First-principles data

Formula	System	Method	WBI of the Si–Sb bond to the leaving group	IAO atomic charge at the Si centre [e]	Leaving Sb atom charge (IAO) [e]	Wiberg bond index of the newly formed Si–F bond
first intermediate in the aqueous cleavage of the Si-Sb bond of SiH2(OH)-SbH2 (a cluster model of antimony-doped silicon) by F⁻ with NH4⁺	3 further explicit waters, etchant at 1 mol/L, its parts already together, associative path; at this point: adduct	ωB97M-V/SMD//B3LYP-D4	0.65	1.13	-0.20	0.42